formula & system & theory & remark & result \\
\hline
perovskite SrTiO3 with 1 La for Sr and 1 Al for Ti in 4 formula units & lowest arrangement found, (001) film at 0% biaxial strain, space group P1, pseudocubic axes a ≤ b, single domain at 0 K and fixed strain & PBEsol & the same calculation in r2SCAN+rVV10 missed its lab check; for one orientation of the dopants; the cell is polar, so this may be a frozen ferroelectric's response; omits the quantum motion that keeps real SrTiO3 non-polar & effective dielectric constant perpendicular to the film plane over a ±1 MV/cm field range 65.4; through-thickness polarization induced by a 1 MV/cm field (polarity with the weaker response) 5.63 μC/cm2; energy-storage density W at 1 MV/cm normal to the film in the stiffer sense 2.77 J/cm³ \\
a-InGaZnO (In:Ga:Zn = 2:1:1) & O atom (bonded to 1 In, 1 Ga and 1 Zn at 1.82 to 2.04 Å), pristine, quenched model 7 & HSE06 on r2SCAN geometries & such values missed their lab check; a learned potential made the glass & oxygen-17 quadrupolar coupling C_Q 4.89 MHz \\
hydrogen grain-boundary diffusion along the CSL Σ5 (310)[001] symmetric tilt boundary in face-centred cubic silver & - & PBEsol & the same calculation in r2SCAN missed its lab check & energy of H in the substitutional position above its ground-state configuration there 0.55 eV; energy of interstitial H above the most favourable H configuration there 0.00 eV \\
SiCl4 adsorbed on bare Co(0001) & coverage 1.19 per nm², reacted: split into SiCl2 (on Co) and 2 × Cl (on Co), 2 Si-Cl bonds opened & rev-vdW-DF2 & the same calculation in r2SCAN+rVV10 missed its lab check; other products may be lower & adsorption energy of the reacted state relative to the gas-phase molecule (negative if exothermic) -2.56 eV \\
Mo(NO) adsorbed on Mo(321) & - & RPBE//rev-vdW-DF2 & the same calculation in rev-vdW-DF2 missed its lab check; a ligand is bound by another atom than usual; some starts fell apart, so it may be short-lived & ΔE$_{form}$ (ref. Mo(s), NH$_{3}$(g), H$_{2}$O(g), H$_{2}$(g)) 1.59 eV \\
hydroxylated monoclinic HfO$_{2}$($\bar{1}$11) with terminal and bridging OH densities of 2.3 and 2.3 nm⁻² respectively & band of the O-H stretch of hydrogen-bonded OH bonded to two Hf (2 modes per cell) at the reacting site before the step O-H* + WF6 → O-WF5* + HF, in-plane cell area of 1.3 nm² & PBEsol & not checked against measurements; rough, from few k-points & absolute IR intensity A per cell (E ∥ surface, both directions summed) 5000 km/mol \\
a-InGaZnO$_{4}$ & 12 non-hydroxyl O atoms (those within 4 Å of the defect) at interstitial H (charge -1; as a hydroxyl; nearest metals Zn at 2.4 Å, Ga at 2.4 Å, Zn at 2.5 Å, In at 2.7 Å and In at 2.8 Å) & r2SCAN & not checked against measurements; a learned potential made the glass; metals trap two of the electrons, and in HSE06 such forms are almost never as stable as charge +1; without the cell's charged background, about 0.2 eV higher per unit of positive charge & average initial-state O 1s BE shift vs. the same atoms in the defect-free cell -0.04 eV \\
N_O defect in a-Ga-Zn-O (Ga/Zn = 1/2) & where the host O had one 1.89 Å bond to Ga and three bonds to Zn of 1.96, 2.01 and 2.02 Å & r2SCAN & a learned potential made the glass; not checked against measurements, and a related check on crystals missed; one site in one model & ΔE for filling V_O with ½N$_{2}$ (q = 0 → -1, E$_{F}$ = E$_{CBM}$, negative if favorable) 0.31 eV; ΔE for filling V_O with ½N$_{2}$ (q = +2 → -1, E$_{F}$ = E$_{CBM}$, negative if favorable) 0.35 eV \\